CsY3As2S2 [No. 166] by DFT-r2SCAN => calculated least direct gap 1.47 eV
KCu2NbS4 [No. 40] by HSEsol => formation energy -0.97 eV/atom
K4Co3FeO8 [No. 99] by r2SCAN+U => largest atomic moment 3.64 μB, magnetisation 0.05 T
Sc2GaAl [No. 225] by DFT-r2SCAN => formation energy -0.53 eV/atom
Eu3Ge5 [No. 63] by DFT-PBE => magnetic moment 0.00 μB/atom
CaCu3Co4O12 [Im-3] by r2SCAN+U => magnetic moment 0.02 μB/atom
TbCuO2 [P63/mmc] by DFT-r2SCAN => formation energy -2.60 eV/atom
CsKU2Si4O14 [No. 38] by PET-OMat, harmonic (on a structure that the potential relaxed and DFT didn't) => lowest optical phonon at Γ (negative if imaginary) by a learned potential 42 cm⁻¹, highest phonon at Γ without the LO shift by a learned potential 1144 cm⁻¹, lowest phonon among the waves that double the cell (negative if imaginary) by a learned potential 33 cm⁻¹, most imaginary phonon (negative, or 0 if there is none) by a learned potential 0 cm⁻¹, top of the phonon spectrum by a learned potential 1163 cm⁻¹, mean phonon frequency by a learned potential 401 cm⁻¹